DFT results

Task: estimate the DFT-HSE06 result for a Hf substitutional on Al complexed with a Si substitutional on Al (HfAl–SiAl) in corundum (Al2O3) (charge -1, spin 1/2, about C3 symmetry, nucleus: Al with 6 O at 1.85 to 1.98 Å, 4.69 Å from the atom with the most spin, mean of 3 alike) (remark: this charge is never the stable one).
Answer: ²⁷Al quadrupolar coupling constant 2.31 MHz, EFG asymmetry (Vxx − Vyy)/Vzz 0.18, site spin magnetisation (Voronoi-cell integration) 0.002 electrons, s contribution to the site's PAW-sphere spin magnetisation 0.001 electrons and integrated p spin density inside the atomic PAW sphere 0.001 electrons

Q: What does DD-PBE0 on HSE06 geometries give for a Zn substitutional on Al complexed with the N vacancy (ZnAl–VN) in 2H-AlN (charge -1, spin 1/2, about Cs symmetry, nucleus: Al with 3 N at 1.88 to 1.91 Å, with the most spin) (remark: the sign means little, as η is near 1)?
A: The ²⁷Al quadrupolar coupling constant is 5.59 MHz.